{"formula": "beta-silicon nitride", "case": "interstitial hydrogen atom (Hᵢ), charge 0, spin 1/2, about C3h symmetry, nucleus: N with 3 Si at 1.74 Å, 2.8 Å from the atom with the most spin, mean of 6 alike", "xc": "r2SCAN on HSE06 geometries", "remark": "this charge is never the stable one; in a test radical the isotropic part was over 25% off the all-electron value", "isotropic part of the nitrogen-14 hyperfine tensor [MHz]": 0.36, "¹⁴N dipolar HFCC A_dip (A∥ = A_iso + 2A_dip) [MHz]": 0.71}